First-principles data

diamond cubic Si in Fd-3m, B on Si's site next to interstitial Mn, charge 0, spin 2, about Cs symmetry, nucleus: Mn with 1 B at 2.25 Å and 9 Si at 2.41 to 2.81 Å, part of the defect and with the most spin by r2SCAN on HSE06 geometries (remark: not checked against measurements) → nuclear quadrupole coupling constant of ⁵⁵Mn -28.9 MHz
gas-phase reaction SiH3I → SiH2I + H by ωB97M(2)//PBE0-D3(BJ) → BDE at 298 K 377.7 kJ mol⁻¹
otherwise H-covered Ge(110), reaction B2H6(g) → BH3* + BH3(g) (dissociative adsorption) at two bonded surface atoms (bare Ge and bare Ge), 1.36 nm² cell by rev-vdW-DF2//r2SCAN+rVV10 (remark: r2SCAN+rVV10 missed its lab check on barriers; the products lie above the transition state; the saddle covers only part of the step) → E$_a$ from the adsorbed state 0.47 eV, E$_{TS}$ relative to separated reactants 0.22 eV, overall energy barrier including desorption (largest rise from any state to a later one) 1.32 eV
H$_2$O$_2$ oxidation of the Si–H bond of the Si model cluster Si(SiH$_3$)$_2$F–H in water, 3 further explicit waters, etchant at 1 mol/L, multistep oxidation by PBE0-D3(BJ)/SMD//B3LYP-D4 (remark: this method missed its lab check) → Gibbs free energy of the reactant complex relative to the separated reactants at 25 °C 24.1 kJ mol⁻¹, free energy of the adduct intermediate relative to the isolated reactants at 25 °C 39.3 kJ mol⁻¹, Gibbs free energy of TS2 (H–O bond formation, Si–H and O–O bond cleavage) relative to the separated reactants at 25 °C 93.0 kJ mol⁻¹, Gibbs free energy of the product complex relative to the separated reactants at 25 °C -416.7 kJ mol⁻¹
β-gallium oxide in C2/m, complex formed by a C-for-O substitution and a Ti-for-Ga substitution, charge -1, at a 4-fold site of O and a 6-fold site of Ga, C1 symmetry, atom: the defect's C, with 3 Ga and 1 Ti as neighbours by r2SCAN → largest principal self-force constant with all other atoms frozen 34.6 eV/Å², middle eigenvalue of the on-site force-constant matrix with all other atoms held fixed 19.9 eV/Å², lowest eigenvalue of the single-atom Hessian (all other atoms frozen) 15.8 eV/Å²
the gas-phase dissociative ionization e⁻ + HfCl2(NH2)2 → HfCl(NH2)2⁺ + Cl + 2 e⁻ by B2GP-PLYP-D3(BJ)//ωB97X-D3(BJ) (remark: not checked against measurements) → thermodynamic threshold (T = 0 K) 11.83 eV
Al-doped rutile TiO$_2$ with 2 Al replacing Ti and 1 O vacancy per 8 formula units, lowest arrangement found, (110) film clamped to the lattice of RuO2, space group Cm, the ideal rutile cell's axes a ≤ b by PBEsol (remark: not checked against measurements; undoped rutile TiO2 comes out much too soft; includes local shifts around the defects) → average Ti polar off-centering along a 0.041 angstrom, polar displacement parallel to b averaged over titanium sites 0.041 angstrom, polar displacement parallel to c averaged over titanium sites 0.107 angstrom
the gas-phase dissociative ionization e⁻ + Ti(NH2)3(NMe2) → Ti(NH2)3⁺ + NMe2 + 2 e⁻ by r2SCAN-D4//ωB97X-D3(BJ) (remark: not checked against measurements) → thermodynamic threshold (T = 0 K) 9.37 eV